PBEsol run on LaInO3(0 1 0) (P21/m), thickness t = 8.2 Å finished: surface energy σ = 0.88 J m⁻²
PET-OMAD-S (machine-learned potential) run on MoIr3 (P63/mmc), (0001) surface, 8.7 Å film finished: surface energy σ = 2.72 J m⁻²
HSEsol run on GaSb (I-4m2), (100) surface, 8.2 Å film (remark: doubtful: it includes the strain energy of another functional's geometry) finished: surface energy σ = 0.53 J m⁻²
vdW-DF2 run on SrAl2As2(11-20) (P63/mmc), thickness t = 4.0 Å (remark: doubtful: it includes the strain energy of another functional's geometry) finished: surface energy σ = 0.57 J m⁻²
WC run on AgCu9(1 1 0) (Pmmm), thickness t = 4.2 Å (remark: doubtful: it includes the strain energy of another functional's geometry) finished: surface energy σ = 1.85 J m⁻²
PET-OMAD-S+D3(BJ) (machine-learned potential) run on AgSbSe (Pnma), (010) surface, 10.7 Å film finished: surface energy σ = 0.62 J m⁻²
PBEsol run on La8AgGa2(1 0 0) (C2/m), thickness t = 18.1 Å finished: surface energy σ = 0.97 J m⁻²
HSE06 run on Pd8Au2Te(1 0 0) (C2/m), thickness t = 20.6 Å (remark: doubtful: it includes the strain energy of another functional's geometry) finished: surface energy σ = 1.41 J m⁻²
PET-OMat-S (machine-learned potential) run on TaCo5 (Cmmm), (100) surface, 5.3 Å film finished: surface energy σ = 2.67 J m⁻²
r²SCAN run on HfAu5Zn4(1 1 0) (P4/mmm), thickness t = 4.4 Å finished: surface energy σ = 1.03 J m⁻²
HSE06 run on HgZn2SSe2(0 1 0) (Imm2), thickness t = 4.0 Å finished: surface energy σ = 0.22 J m⁻²
r2SCAN+D4 run on Sr5N2Se2(1 1 0) (C2/m), thickness t = 9.2 Å finished: surface energy σ = 0.65 J m⁻²
HSE06 run on ZrMoO4(1 0 0) (Cmmm), thickness t = 6.7 Å (remark: doubtful: it includes the strain energy of another functional's geometry) finished: surface energy σ = 0.82 J m⁻²
optB88-vdW run on MoGaO4(1 1 0) (I41md), thickness t = 4.6 Å (remark: doubtful: it includes the strain energy of another functional's geometry) finished: surface energy σ = 1.13 J m⁻²
SCAN run on IrSbAs (P21/c), (001) surface, 14.7 Å film (remark: doubtful: it includes the strain energy of another functional's geometry) finished: surface energy σ = 1.31 J m⁻²
HSE06 run on ZrTaSi (I4/mmm), (001) surface, 7.3 Å film (remark: doubtful: it includes the strain energy of another functional's geometry) finished: surface energy σ = 1.87 J m⁻²
r²SCAN run on Hf2V2C3(0 0 1) (C2/m), thickness t = 10.0 Å (remark: doubtful: it includes the strain energy of another functional's geometry) finished: surface energy σ = 2.30 J m⁻²
LDA run on YNi2Zn(0 0 1) (Pmma), thickness t = 19.6 Å (remark: doubtful: it includes the strain energy of another functional's geometry) finished: surface energy σ = 1.13 J m⁻²
PBEsol run on Cu2FeAlO4 (P-3m1), (10-10) surface, 12.2 Å film (remark: doubtful: the run may have ended in a false, metastable or unconverged electronic or spin state) finished: surface energy σ = 0.88 J m⁻²
HSE06 run on V5RhPt4(1 1 0) (P4/mmm), thickness t = 7.6 Å (remark: doubtful: it includes the strain energy of another functional's geometry) finished: surface energy σ = 2.90 J m⁻²
r²SCAN run on ordered LaTe0.75S0.25(11-20) (R-3m), thickness t = 4.4 Å finished: surface energy σ = 0.79 J m⁻²
r2SCAN+SOC run on MgSnP(10-11) (R-3m), thickness t = 7.6 Å finished: surface energy σ = 0.67 J m⁻²
PET-OMat-S (machine-learned potential) run on TiAu3Zn2(1 1 0) (P4/mmm), thickness t = 4.3 Å finished: surface energy σ = 0.92 J m⁻²
PBEsol run on ZrCuSi2(1 0 0) (P4/nmm), thickness t = 5.5 Å finished: surface energy σ = 2.14 J m⁻²
vdW-DF3-opt1 run on Sc5RhAg4(1 0 1) (P4/mmm), thickness t = 13.0 Å (remark: doubtful: it includes the strain energy of another functional's geometry) finished: surface energy σ = 1.59 J m⁻²
PET-OMat-S (machine-learned potential) run on CoCuSn2(10-10) (P-3m1), thickness t = 6.9 Å finished: surface energy σ = 0.93 J m⁻²
LDA run on TiMo3(0 1 0) (Cmmm), thickness t = 11.2 Å (remark: doubtful: it includes the strain energy of another functional's geometry) finished: surface energy σ = 3.03 J m⁻²
r²SCAN run on Tl2PtCl5Br(1 0 0) (I4mm), thickness t = 10.4 Å finished: surface energy σ = 0.12 J m⁻²
PBEsol run on RhPt2Pd8(0 0 1) (C2/m), thickness t = 11.8 Å finished: surface energy σ = 2.23 J m⁻²
PBEsol run on HfTiBi(0 1 0) (Pnma), thickness t = 7.6 Å finished: surface energy σ = 1.65 J m⁻²
PBEsol run on Zr4CoPd(1 0 1) (P4/mcc), thickness t = 4.1 Å finished: surface energy σ = 1.88 J m⁻²
r2SCAN+rVV10 run on Ta2VO6 (P42/mnm), (100) surface, 4.8 Å film (remark: not the ground state) finished: surface energy σ = 1.50 J m⁻²